First-principles data

compound  measured  method  remark  result
hexagonal AlN (112̄0) contacted by tetragonal Ti₂N (110)  -  r2SCAN+rVV10 with HSE06 band edges  this method failed a lab check: a barrier's change between two metals on one substrate  φBn 2.26 eV; φBp 3.39 eV
Cd₂SeTe (110) with a Hf overlayer  -  r2SCAN with HSE06 band edges  this method failed a lab check: a barrier's change between two contacts on one III–V crystal; this method failed a lab check: a barrier's change between two nitrides or other such compounds on Si or Ge  φBn -0.271 eV; φBp 1.37 eV
GaP (100) with a Ta overlayer  -  r2SCAN with HSE06 band edges  this method failed a lab check: a barrier's change between two contacts on one III–V crystal; this method failed a lab check: a barrier's change between two nitrides or other such compounds on Si or Ge  φBn 1.29 eV; φBp 0.942 eV
Fe (110) in contact with wolframite-type InTaO₄ (010)  -  r2SCAN+rVV10 with HSE06 band edges  -  φBn 1.29 eV
ReO3-type ScF₃ (100) contacted by cubic CoAl (100), lattice match 3  -  r2SCAN+rVV10 with HSE06 band edges  this method failed a lab check: a barrier's change between two metals on one substrate  φBn 2.84 eV; φBp 5.95 eV
Rh (001) in contact with X2 oxyorthosilicate-type Y₂SiO₅ (001)  -  r2SCAN+rVV10 with HSE06 band edges  -  φBn 3.68 eV
W (110) in contact with In₂O₃ (0001) (corundum type)  -  r2SCAN+rVV10 with HSE06 band edges  -  φBn -1.15 eV
Ge (100) with a K overlayer  -  r2SCAN with HSE06 band edges  -  φBn 0.815 eV; φBp -0.162 eV
W(110) on ZnO(10−10) (wurtzite structure)  W on ZnO: Schottky barrier for electrons 0.49 eV ((0001) face, UV ozone cleaned, air exposed; ideality factor 3.2, I-V)  r2SCAN+rVV10 with HSE06 band edges  -  φBn -0.166 eV
hexagonal AlN (101̄0) contacted by orthorhombic Ag₃Sn (100)  -  r2SCAN+rVV10 with HSE06 band edges  this method failed a lab check: a barrier's change between two metals on one substrate  φBn 2.99 eV; φBp 2.65 eV
Cmcm NiB(111) on Fm-3m CdF2(110)  -  r2SCAN+rVV10 with HSE06 band edges  this method failed a lab check: a barrier's change between two metals on one substrate  φBn 0.786 eV; φBp 4.44 eV
GaP (100) with a CaSi overlayer  -  r2SCAN with HSE06 band edges  this method failed a lab check: a barrier's change between two contacts on one III–V crystal; this method failed a lab check: a barrier's change between two nitrides or other such compounds on Si or Ge  φBn 0.830 eV; φBp 1.40 eV
hexagonal MoSe₂ (0001) contacted by face-centered cubic Pt (111)  -  r2SCAN+rVV10 with HSE06 band edges  this method failed a lab check: a barrier's change between two metals on one substrate  φBn 0.774 eV; φBp 0.628 eV
tetragonal SnO₂ (110) contacted by α-Co₂Si (101)  -  r2SCAN+rVV10 with HSE06 band edges  this method failed a lab check: a barrier's change between two metals on one substrate  φBn -0.127 eV; φBp 2.98 eV
cubic AlP (110) contacted by hexagonal HfB₂ (101̄1)  -  r2SCAN+rVV10 with HSE06 band edges  this method failed a lab check: a barrier's change between two metals on one substrate  φBn 0.566 eV; φBp 1.70 eV
tetragonal Ba₂PbO₄ (001) contacted by body-centered cubic Na (100)  -  r2SCAN+rVV10 with HSE06 band edges  this method failed a lab check: a barrier's change between two metals on one substrate  φBn -0.139 eV; φBp 2.55 eV